First-principles data

Y3Ni6Ga2 (space group Im-3m) by DFT (r2SCAN) → shear modulus 57 GPa, Young's modulus 146 GPa
Rh7Fe (space group No. 225) by DFT (r2SCAN) → shear modulus 147 GPa, Young's modulus 373 GPa
Rh2MgSi (space group No. 225) by DFT (r2SCAN) → shear modulus 92 GPa, Young's modulus 238 GPa
Ca4NH5 (space group P-3m1) by r2SCAN+rVV10 → shear modulus 12 GPa, Young's modulus 34 GPa
Al2SiTe (space group No. 115) by r2SCAN+rVV10 → shear modulus 34 GPa, Young's modulus 85 GPa
Zr5H8 (space group I4/m) by DFT (r2SCAN) → shear modulus 38 GPa, Young's modulus 103 GPa
Hf3Ge2 (space group No. 127) by DFT (r2SCAN) → shear modulus 93 GPa, Young's modulus 230 GPa
NiMoP8 (space group No. 163) by DFT (r2SCAN) → shear modulus 114 GPa, Young's modulus 271 GPa
Mn3GaN (space group Pm-3m) by DFT (r2SCAN) → shear modulus 68 GPa, Young's modulus 168 GPa
anti-NiAs-type RhB by DFT (r2SCAN) → shear modulus 114 GPa, Young's modulus 302 GPa
stillwellite-type CaBPO5 by DFT (r2SCAN) → shear modulus 60 GPa, Young's modulus 151 GPa
L12 MnPt3 (space group Pm-3m) by DFT (r2SCAN) → shear modulus 93 GPa, Young's modulus 246 GPa
Zn2Pd3Sr (space group No. 191) by DFT (r2SCAN) → shear modulus 49 GPa, Young's modulus 126 GPa
Al7Ag5Pr (space group No. 44) by DFT (r2SCAN) → shear modulus 55 GPa, Young's modulus 140 GPa
FeNb4P (space group No. 97) by DFT (r2SCAN) → shear modulus 109 GPa, Young's modulus 276 GPa
Co12NdB6 (space group No. 166) by DFT (r2SCAN) → shear modulus 122 GPa, Young's modulus 307 GPa
chalcopyrite MgSiAs2 (space group I-42d) by r2SCAN+rVV10 → shear modulus 32 GPa, Young's modulus 82 GPa
Ni3Cu2Ga (space group P4/mmm) by DFT (r2SCAN) → shear modulus 58 GPa, Young's modulus 158 GPa
BeB12C2 (space group No. 166), spin polarisation off by DFT (r2SCAN) → shear modulus 167 GPa, Young's modulus 402 GPa
Pt12Ca2Si7 (space group No. 147) by DFT (r2SCAN) → shear modulus 50.9 GPa, Young's modulus 140 GPa
Mn2RaAs2 (space group No. 139) by DFT (r2SCAN) → shear modulus 31 GPa, Young's modulus 77 GPa
Ni3Mn (space group No. 139) by DFT (r2SCAN) → shear modulus 97 GPa, Young's modulus 248 GPa
Mo4N3 (space group P63/mmc) by DFT (r2SCAN) → shear modulus 161 GPa, Young's modulus 420 GPa
Ga2Co21B6 (space group No. 225) by DFT (r2SCAN) → shear modulus 88 GPa, Young's modulus 236 GPa
Fe2TeO6 (space group No. 136) by r2SCAN+U → shear modulus 101 GPa, Young's modulus 260 GPa
Zn3MgS4 (space group No. 215) by r2SCAN+rVV10 → shear modulus 30 GPa, Young's modulus 79 GPa
WVO4 (space group No. 60) by DFT (r2SCAN) → shear modulus 116 GPa, Young's modulus 300 GPa
Ti2CAs (space group No. 194) by DFT (r2SCAN) → shear modulus 79 GPa, Young's modulus 208 GPa
RhCaBa2 (space group No. 71) by DFT (r2SCAN) → shear modulus 9 GPa, Young's modulus 23 GPa
AgCd2AlSe4 (space group I-42m) by DFT (r2SCAN) → shear modulus 17 GPa, Young's modulus 45 GPa
Mn3(AsO4)2 (space group P21/c) by r2SCAN+U → shear modulus 33 GPa, Young's modulus 88 GPa
AlBe4Cu (space group No. 216) by DFT (r2SCAN) → shear modulus 118 GPa, Young's modulus 272 GPa